First-principles data

antifluorite lithium selenide (111) [Fm-3m], 3.4 Å thick
functional: DFT (PBEsol)
ionization energy: 4.75 eV

rubidium tetrafluoroaluminate [P4/mbm]
functional: DFT-LDA
theoretical band gap: 6.85 eV

ThO2 [I4/mmm], N substituting for O, under -2% of biaxial strain in the (001) plane, 1 in 16
functional: DFT (PBEsol)
substitution energy: 5.77 eV

ZrGe [Pnma]
functional: AM05
remark: doubtful: it includes the strain energy of another functional's geometry
formation energy: -0.90 eV/atom

Pd4Se (001) [P-42_1c], 8.5 Å thick
functional: DFT (PBEsol)
density of states within about 0.2 eV of the Fermi level: 0.727 states/eV per atom

Ga2AlNP2 (010) [Cm], 7.3 Å thick
functional: rSCAN
ionization energy: 5.84 eV

HfTiNbVO8 [Cm]
functional: DFT (PBEsol)
volume: 12.3 Å³/atom

rock-salt SrO [Fm-3m], (001) surface, 13.0 Å film
functional: DFT (PBE)
mean distance to the nearest neighbour: 2.541 Å
distance between the film's outermost nuclei: 10.34 Å
shortest distance between two atoms: 2.509 Å

InSn [C2/m], (010) surface, 8.2 Å film
functional: optB88-vdW
remark: doubtful: the k-mesh, or the interpolation on it, may be too coarse
density of states within about 0.2 eV of the Fermi level: 0.581 states/eV per atom

HZO [I4_1/a]
functional: HSE06@PBE
theoretical band gap: 6.30 eV

Ge2SiN4 [R3m], aluminum-on-silicon substitution (6-fold site), 1/4 substitution
functional: MACE-MPA-0 (machine-learned potential)
substitution energy: -0.66 eV

BiTaN2S [P-6m2]
functional: r2SCAN meta-GGA
formation energy: -0.45 eV/atom

In2Ga3N2As3 [Imm2], (100) surface, 7.8 Å film
functional: rSCAN
remark: doubtful: it includes the strain energy of another functional's geometry
surface energy: 0.64 J/m2

CsCl-type LiAg (110) [Pm-3m], 13.4 Å thick
functional: DFT-LDA
remark: doubtful: it includes the strain energy of another functional's geometry
surface energy: 0.78 J/m2

α′-Ag3In [Pm-3m], (111) surface, 4.8 Å film
functional: DFT (PBEsol)
remark: doubtful
density of states within about 0.2 eV of the Fermi level: 0.185 states/eV per atom

In2GaAl2P5 [R3m], (11-20) surface, 4.0 Å film
functional: DFT-LDA
ionization energy: 5.90 eV

zirconium titanate (010) [P2_12_12], 7.7 Å thick
functional: DFT (PBE)
electron affinity: 3.81 eV

wurtzite lithium chloride (10-10), 13.6 Å thick
functional: HSE06@PBE
electron affinity: 1.49 eV

In2TeSe [Cm], isolated sheet, 1L
functional: PBE+D3
remark: doubtful
ionization energy: 5.61 eV

hafnium titanate (010) [P2_12_12], 5.1 Å thick
functional: revPBE
ionization energy: 6.44 eV

Mg14SiBi [Amm2]
functional: DFT (PBE)
density of states within about 0.4 eV of the Fermi level: 0.454 states/eV per atom

Ru2TaNbO8 [Immm]
functional: DFT (PBEsol)
density: 7.557 g/cm³
mean distance to the nearest neighbour: 1.996 Å
lattice constant a: 6.207 Å
lattice constant b: 6.486 Å
lattice constant c: 6.593 Å
mean distance from Nb to its 6 nearest neighbours: 2.009 Å

NbSe2 [P63/mmc]
functional: DFT-LDA
remark: doubtful: it includes the strain energy of another functional's geometry
formation energy: -0.90 eV/atom

B1 indium nitride, neutral nitrogen interstitial, 32-atom supercell
functional: DFT (PBEsol)
remark: doubtful
density of states within about 0.4 eV of the Fermi level: 0.133 states/eV per atom